Relaxed structures from a DFT study of MoO2Br2 adsorbed on Si-terminated Mo3Si(110) precovered with 17.7 Si per nm²

They can include metastable forms and reference structures, such as a clean host or a free molecule. Learned potentials proposed many of the starting structures, and made any amorphous part.

A slab (Br2Mo49O2Si48), relaxed in rev-vdW-DF2 with the first 32 atoms held:
101
Lattice="11.9807 0 0 -3.9936 11.2955 0 0 0 25" pbc="T T F"
Si 5.99 0 6
Si 9.984 1.412 6
Si 1.997 2.824 6
Si 5.99 4.236 6
Si -1.997 5.648 6
Si 1.997 7.06 6
Si 5.99 8.472 6
Si -1.997 9.884 6
Mo 0.499 0.706 6.865
Mo 3.494 0.706 6.865
Mo -0.499 3.53 6.865
Mo 8.486 3.53 6.865
Mo 4.493 6.354 6.865
Mo 7.488 6.354 6.865
Mo 0.499 9.178 6.865
Mo 3.494 9.178 6.865
Mo 7.987 0.706 7.729
Mo 5.99 2.118 7.729
Mo 3.994 3.53 7.729
Mo 1.997 4.942 7.729
Mo 0 6.354 7.729
Mo -1.997 7.766 7.729
Mo 7.987 9.178 7.729
Mo 5.99 10.589 7.729
Mo 1.498 2.118 8.594
Mo 10.483 2.118 8.594
Mo 6.489 4.942 8.594
Mo 9.485 4.942 8.594
Mo 2.496 7.766 8.594
Mo 5.491 7.766 8.594
Mo -1.498 10.589 8.594
Mo 1.498 10.589 8.594
Si 7.975 2.829 9.436
Si -0.013 4.22 9.425
Si 0.005 0.007 9.454
Si 3.978 1.4 9.458
Si 4.011 5.651 9.485
Si 7.977 7.055 9.469
Si 0.006 8.482 9.46
Si 3.978 9.863 9.453
Mo 9.444 0.68 10.294
Mo 6.511 0.756 10.292
Mo 5.453 3.487 10.294
Mo 2.531 3.569 10.317
Mo 1.481 6.315 10.276
Mo -1.458 6.41 10.284
Mo -2.519 9.133 10.304
Mo 6.51 9.226 10.3
Mo 9.961 3.479 11.126
Mo 8.003 4.924 11.149
Mo 1.977 0.703 11.205
Mo -0.009 2.113 11.157
Mo 6.005 6.379 11.237
Mo 3.985 7.743 11.207
Mo 1.97 9.135 11.194
Mo -0.014 10.588 11.182
Mo 0.451 4.803 12.002
Mo 4.415 10.495 12.092
Mo 7.579 10.698 12.119
Mo 4.377 2.031 12.163
Mo 7.493 2.218 12.176
Mo 3.583 5.015 12.209
Mo 8.422 7.711 12.17
Mo -0.461 7.813 12.197
Si -1.924 5.72 12.642
Si 6.136 0.093 12.695
Si 5.889 4.148 12.691
Si 9.83 1.218 12.837
Si 2.017 2.935 12.78
Si 1.823 6.851 12.759
Si 6.093 8.658 12.758
Si -2.035 9.759 12.756
Si -0.816 3.263 13.505
Si 7.34 5.899 13.508
Si 0.858 9.542 13.492
Si 3.308 0.325 13.607
Si 0.518 1.148 13.636
Si 3.351 8.77 13.574
Si 8.778 3.818 13.658
Si 4.804 6.734 13.714
Si 5.732 1.906 14.281
Si 3.866 3.619 14.449
Si 8.043 9.537 14.384
Si 4.731 10.865 14.527
O 9.575 1.103 14.646
Si 0.699 4.698 14.669
Si 2.765 5.992 14.833
Si -1.164 6.197 14.856
Si 8.608 7.288 14.961
Si -0.346 8.346 15.079
Si 6.271 4.177 15.229
Si 5.84 8.887 15.207
Si 1.709 2.571 15.339
Si -1.769 10.307 15.322
Mo 7.944 2.288 15.45
Si 1.801 11.074 15.391
O 7.527 0.18 15.607
Si 6.36 6.548 15.724
Si 2.031 8.612 15.657
Br 9.48 3.746 16.855
Br 6.272 2.758 17.449

A slab (Br2Mo49O2Si48), relaxed in rev-vdW-DF2 with the first 32 atoms held:
101
Lattice="11.9807 0 0 -3.9936 11.2955 0 0 0 25" pbc="T T F"
Si 5.99 0 6
Si 9.984 1.412 6
Si 1.997 2.824 6
Si 5.99 4.236 6
Si -1.997 5.648 6
Si 1.997 7.06 6
Si 5.99 8.472 6
Si -1.997 9.884 6
Mo 0.499 0.706 6.865
Mo 3.494 0.706 6.865
Mo -0.499 3.53 6.865
Mo 8.486 3.53 6.865
Mo 4.493 6.354 6.865
Mo 7.488 6.354 6.865
Mo 0.499 9.178 6.865
Mo 3.494 9.178 6.865
Mo 7.987 0.706 7.729
Mo 5.99 2.118 7.729
Mo 3.994 3.53 7.729
Mo 1.997 4.942 7.729
Mo 0 6.354 7.729
Mo -1.997 7.766 7.729
Mo 7.987 9.178 7.729
Mo 5.99 10.589 7.729
Mo 1.498 2.118 8.594
Mo 10.483 2.118 8.594
Mo 6.489 4.942 8.594
Mo 9.485 4.942 8.594
Mo 2.496 7.766 8.594
Mo 5.491 7.766 8.594
Mo -1.498 10.589 8.594
Mo 1.498 10.589 8.594
Si 3.98 1.385 9.431
Si 7.989 2.82 9.444
Si -0.006 4.236 9.438
Si 7.972 7.032 9.446
Si 11.97 0.004 9.46
Si 4 5.664 9.462
Si 0.009 8.468 9.451
Si 3.975 9.855 9.469
Mo 6.534 0.731 10.302
Mo 9.451 0.661 10.305
Mo 5.482 3.497 10.274
Mo 2.533 3.586 10.288
Mo 1.468 6.308 10.321
Mo -1.456 6.403 10.318
Mo -2.538 9.128 10.287
Mo 6.51 9.225 10.318
Mo 0.011 2.141 11.144
Mo 9.971 3.506 11.139
Mo 1.953 0.679 11.159
Mo 7.97 4.884 11.172
Mo 5.996 6.325 11.198
Mo 4.003 7.735 11.211
Mo 1.967 9.105 11.219
Mo -0.04 10.528 11.164
Mo 4.465 2.002 12
Mo 8.374 7.668 12.039
Mo 0.418 4.815 12.13
Mo 4.433 10.48 12.12
Mo 3.589 5.029 12.194
Mo 7.511 10.732 12.21
Mo 7.58 2.142 12.273
Mo -0.519 7.814 12.262
Si 6.063 0.042 12.709
Si 9.956 1.347 12.727
Si 2.183 2.956 12.695
Si -1.965 5.707 12.676
Si 5.857 4.088 12.783
Si 1.834 6.868 12.807
Si 6.127 8.575 12.773
Si -2.147 9.712 12.75
Si 3.253 0.479 13.397
Si 0.749 9.558 13.534
Si 0.623 1.277 13.585
Si -0.987 3.361 13.622
Si 7.28 5.912 13.625
Si 4.726 6.783 13.627
Si 3.293 8.877 13.592
Si 8.649 3.894 13.725
Si 5.709 2.124 14.177
Si 8.098 0.624 14.331
Si 5.958 10.448 14.405
Si 0.41 5.269 14.701
Si 8.236 7.824 14.7
Si -3.52 10.26 14.704
Si 3.803 4.646 14.756
Si -1.499 6.838 14.798
Si 1.427 3.086 15.057
Si 2.441 6.565 15.134
Si 6.017 4.287 15.44
Si 5.849 8.126 15.361
Si -0.29 8.741 15.497
Si -1.337 10.923 15.473
O 3.062 3.247 15.578
Si 6.245 0.075 15.708
Si 2.121 8.932 15.736
Mo 4.775 2.006 16.412
O 3.22 0.768 16.526
Br 6.662 0.937 17.934
Br 4.631 3.663 18.311

A slab (Br2Mo49O2Si48, net moment 0.4 μB), relaxed in rev-vdW-DF2 with the first 32 atoms held:
101
Lattice="11.9807 0 0 -3.9936 11.2955 0 0 0 25" pbc="T T F"
Si 5.99 0 6
Si 9.984 1.412 6
Si 1.997 2.824 6
Si 5.99 4.236 6
Si -1.997 5.648 6
Si 1.997 7.06 6
Si 5.99 8.472 6
Si -1.997 9.884 6
Mo 0.499 0.706 6.865
Mo 3.494 0.706 6.865
Mo -0.499 3.53 6.865
Mo 8.486 3.53 6.865
Mo 4.493 6.354 6.865
Mo 7.488 6.354 6.865
Mo 0.499 9.178 6.865
Mo 3.494 9.178 6.865
Mo 7.987 0.706 7.729
Mo 5.99 2.118 7.729
Mo 3.994 3.53 7.729
Mo 1.997 4.942 7.729
Mo 0 6.354 7.729
Mo -1.997 7.766 7.729
Mo 7.987 9.178 7.729
Mo 5.99 10.589 7.729
Mo 1.498 2.118 8.594
Mo 10.483 2.118 8.594
Mo 6.489 4.942 8.594
Mo 9.485 4.942 8.594
Mo 2.496 7.766 8.594
Mo 5.491 7.766 8.594
Mo -1.498 10.589 8.594
Mo 1.498 10.589 8.594
Si -0.001 8.487 9.438
Si 3.992 9.868 9.433
Si 0.015 0.017 9.468
Si 3.981 1.407 9.464
Si 7.989 2.836 9.47
Si -0.001 4.225 9.45
Si 4.003 5.645 9.459
Si 7.984 7.056 9.46
Mo 9.452 0.689 10.294
Mo 6.51 0.763 10.3
Mo 5.465 3.469 10.307
Mo 2.55 3.557 10.32
Mo 1.473 6.28 10.285
Mo -1.466 6.417 10.279
Mo -2.544 9.145 10.319
Mo 6.531 9.21 10.299
Mo 1.981 9.161 11.106
Mo 0 10.603 11.148
Mo 2.001 0.712 11.217
Mo 0.011 2.148 11.177
Mo 10.006 3.554 11.162
Mo 8.018 4.957 11.153
Mo 6.003 6.346 11.168
Mo 3.973 7.723 11.175
Mo 4.454 10.424 12.015
Mo -0.477 7.865 12.075
Mo 7.569 10.709 12.144
Mo 7.613 2.154 12.243
Mo 0.489 4.875 12.171
Mo 3.549 5.019 12.207
Mo 8.376 7.736 12.241
Mo 4.434 2.067 12.317
Si 6.15 0.082 12.715
Si 5.922 4.157 12.69
Si -1.915 5.775 12.655
Si 1.839 7.069 12.671
Si 6.046 8.541 12.694
Si 9.905 1.213 12.771
Si 2.004 2.901 12.762
Si -2.014 9.778 12.754
Si 0.793 9.592 13.441
Si 3.367 0.334 13.639
Si 0.508 1.173 13.636
Si -0.972 3.217 13.565
Si 7.213 5.902 13.611
Si 4.688 6.71 13.599
Si 3.255 8.961 13.57
Si 8.614 3.893 13.725
Si 5.858 10.379 14.296
Si 6.142 2.264 14.377
Si 3.784 3.539 14.427
Si 2.208 5.489 14.403
Si 8.188 9.655 14.45
Si 8.34 0.894 14.731
Si -1.508 6.325 14.889
Si -0.194 8.25 15.037
Si 0.196 4.517 15.111
Si 8.257 7.391 15.103
Si 1.695 2.486 15.36
Si 2.24 7.759 15.428
Si -1.554 10.311 15.402
Si 5.863 6.799 15.68
Si 5.514 4.415 15.82
Si 6.178 0.234 15.89
O 8.804 1.986 15.912
Mo 7.175 2.788 16.655
O 6.596 1.091 17.307
Br 8.476 4.629 17.668
Br 4.893 3.783 18.032

A slab (Br2Mo49O2Si48), relaxed in rev-vdW-DF2 with the first 32 atoms held:
101
Lattice="11.9807 0 0 -3.9936 11.2955 0 0 0 25" pbc="T T F"
Si 5.99 0 6
Si 9.984 1.412 6
Si 1.997 2.824 6
Si 5.99 4.236 6
Si -1.997 5.648 6
Si 1.997 7.06 6
Si 5.99 8.472 6
Si -1.997 9.884 6
Mo 0.499 0.706 6.865
Mo 3.494 0.706 6.865
Mo -0.499 3.53 6.865
Mo 8.486 3.53 6.865
Mo 4.493 6.354 6.865
Mo 7.488 6.354 6.865
Mo 0.499 9.178 6.865
Mo 3.494 9.178 6.865
Mo 7.987 0.706 7.729
Mo 5.99 2.118 7.729
Mo 3.994 3.53 7.729
Mo 1.997 4.942 7.729
Mo 0 6.354 7.729
Mo -1.997 7.766 7.729
Mo 7.987 9.178 7.729
Mo 5.99 10.589 7.729
Mo 1.498 2.118 8.594
Mo 10.483 2.118 8.594
Mo 6.489 4.942 8.594
Mo 9.485 4.942 8.594
Mo 2.496 7.766 8.594
Mo 5.491 7.766 8.594
Mo -1.498 10.589 8.594
Mo 1.498 10.589 8.594
Si -0.007 4.229 9.434
Si 3.983 9.859 9.442
Si 0.017 0.002 9.465
Si 3.966 1.39 9.473
Si 7.991 2.847 9.454
Si 4.014 5.642 9.451
Si 7.974 7.041 9.461
Si -0.001 8.496 9.455
Mo 6.52 0.75 10.271
Mo 9.473 0.657 10.278
Mo 5.459 3.474 10.298
Mo 2.543 3.585 10.31
Mo 1.461 6.306 10.275
Mo -1.466 6.431 10.307
Mo -2.548 9.123 10.315
Mo 6.531 9.211 10.304
Mo 9.985 3.541 11.128
Mo 3.964 7.716 11.134
Mo 1.976 0.701 11.242
Mo 0.004 2.136 11.164
Mo 7.97 4.944 11.215
Mo 5.983 6.347 11.206
Mo 1.964 9.143 11.179
Mo -0.015 10.585 11.231
Mo 4.453 10.444 12.044
Mo 4.423 2.038 12.143
Mo 0.433 4.818 12.075
Mo 7.578 2.167 12.157
Mo 3.617 5.052 12.187
Mo -0.457 7.812 12.21
Mo 8.392 7.702 12.255
Mo 7.506 10.717 12.268
Si -1.96 5.722 12.643
Si 6.105 0.106 12.691
Si 9.919 1.337 12.702
Si 2.041 2.99 12.745
Si 5.946 4.119 12.741
Si 1.881 6.896 12.686
Si 5.989 8.509 12.691
Si -2.045 9.758 12.704
Si 3.254 8.886 13.463
Si 0.807 9.603 13.52
Si 0.663 1.135 13.65
Si -0.85 3.197 13.6
Si 3.252 0.428 13.707
Si 8.776 3.738 13.676
Si 7.412 5.812 13.788
Si 5.081 6.553 13.909
Si 8.053 9.301 14.225
Si 8.002 0.687 14.275
Si 5.89 2.107 14.34
Si 5.832 10.559 14.318
Si 3.858 3.531 14.361
Si 2.795 5.811 14.614
Si -0.873 6.343 14.676
Si 0.696 4.583 14.778
Si 8.899 7.211 14.985
Si 0.321 8.236 15.333
Si -1.495 9.778 15.309
Si 1.953 11.147 15.305
Si 1.835 2.466 15.363
Si 6.025 4.335 15.388
Si 5.388 8.547 15.583
Si 3.002 8.038 15.655
Br 11.227 0.166 16.582
Mo 8.294 9.05 16.612
O -2.033 10.157 16.824
O 6.394 8.501 16.878
Br 9.174 7.127 17.934

A slab (Mo48Si48), relaxed in rev-vdW-DF2 with the first 32 atoms held:
96
Lattice="11.9807 0 0 -3.9936 11.2955 0 0 0 25" pbc="T T F"
Si 5.99 0 6
Si 9.984 1.412 6
Si 1.997 2.824 6
Si 5.99 4.236 6
Si -1.997 5.648 6
Si 1.997 7.06 6
Si 5.99 8.472 6
Si -1.997 9.884 6
Mo 0.499 0.706 6.865
Mo 3.494 0.706 6.865
Mo -0.499 3.53 6.865
Mo 8.486 3.53 6.865
Mo 4.493 6.354 6.865
Mo 7.488 6.354 6.865
Mo 0.499 9.178 6.865
Mo 3.494 9.178 6.865
Mo 7.987 0.706 7.729
Mo 5.99 2.118 7.729
Mo 3.994 3.53 7.729
Mo 1.997 4.942 7.729
Mo 0 6.354 7.729
Mo -1.997 7.766 7.729
Mo 7.987 9.178 7.729
Mo 5.99 10.589 7.729
Mo 1.498 2.118 8.594
Mo 10.483 2.118 8.594
Mo 6.489 4.942 8.594
Mo 9.485 4.942 8.594
Mo 2.496 7.766 8.594
Mo 5.491 7.766 8.594
Mo -1.498 10.589 8.594
Mo 1.498 10.589 8.594
Si -0.01 4.235 9.425
Si 0.006 0.006 9.462
Si 3.981 1.395 9.462
Si 7.989 2.839 9.458
Si 4.008 5.652 9.459
Si 7.97 7.042 9.471
Si 0.009 8.484 9.46
Si 3.98 9.853 9.456
Mo 6.525 0.745 10.29
Mo 9.449 0.659 10.286
Mo 5.467 3.475 10.295
Mo 2.532 3.575 10.296
Mo 1.47 6.317 10.293
Mo -1.475 6.419 10.297
Mo -2.541 9.138 10.299
Mo 6.527 9.213 10.309
Mo 9.978 3.536 11.146
Mo 1.979 0.708 11.198
Mo 0.004 2.138 11.156
Mo 7.981 4.937 11.207
Mo 5.99 6.343 11.22
Mo 3.985 7.724 11.188
Mo 1.985 9.149 11.189
Mo -0.013 10.582 11.181
Mo 0.404 4.821 12.05
Mo 4.453 10.461 12.09
Mo 4.41 2.029 12.153
Mo 7.569 2.152 12.221
Mo 3.554 5.016 12.154
Mo 8.417 7.747 12.186
Mo -0.453 7.809 12.169
Mo 7.538 10.715 12.201
Si 6.082 0.092 12.7
Si 9.939 1.32 12.703
Si 2.018 2.968 12.744
Si 5.899 4.121 12.726
Si -1.969 5.766 12.671
Si 1.851 6.888 12.746
Si 6.06 8.544 12.74
Si -1.981 9.762 12.709
Si 0.847 9.506 13.494
Si 3.344 0.365 13.597
Si 0.613 1.166 13.622
Si -0.899 3.224 13.604
Si 7.304 5.902 13.628
Si 3.358 8.793 13.56
Si 8.705 3.795 13.707
Si 4.865 6.628 13.71
Si 8.063 0.606 14.328
Si 5.942 10.48 14.324
Si 5.912 2.191 14.362
Si 3.806 3.558 14.376
Si 8.284 9.543 14.369
Si 0.624 4.711 14.691
Si 2.828 5.866 14.74
Si -1.155 6.337 14.803
Si 8.327 7.354 15.161
Si -0.283 8.44 15.206
Si 1.928 11.18 15.217
Si 5.854 8.227 15.345
Si 1.68 2.594 15.351
Si 6.013 4.409 15.351
Si -1.677 10.445 15.4
Si 2.186 8.717 15.693
